With HSE06 on r²SCAN geometries, we obtain for Si-site Ta at the 90° C-core Shockley partial in SiC [F4̄3m, no. 216] (Burgers vector 1/6⟨112⟩, line along ⟨110⟩, glide plane (111), core structure: glide set, with the double-period reconstruction, one defect per 12.3 Å of line) (remark: not checked against measurements) a most stable charge state at the dislocation core with the Fermi level at mid-gap of 1 e, an equilibrium charge state q in the bulk for EF = E_VBM + Eg/2 of 1 e and a core-site defect level (+1/-1) above bulk Ev of 1.57 eV.